Computed values

DFT (r2SCAN) predicts that BaPdO2 in Cmcm, #63 has a m*_DOS (electrons) of 5.1 m_e, an electron effective density of states (Nc) at 300 K of 2.9e+20 per cm³, a CB1–CB2 separation of 0.20 eV, an effective mass of holes of 1.1 m_e, a DOS effective mass m*_DOS (holes) of 4.4 m_e and a valence-band effective DOS at 300 K of 2.3e+20 per cm³. DFT (r2SCAN) gives Ta4AuC2P in P-6m2, #187 an intraband plasma frequency of 4.11 eV, an RMS Fermi velocity of 5.05 ×10⁵ m/s, a ρ·λ of 15.7 ×10⁻¹⁶ Ω m², a smallest principal plasma frequency of 3.31 eV, a maximum plasma frequency of 4.46 eV and a figure of merit ρλ along the optimal transport axis of 13.5 ×10⁻¹⁶ Ω m².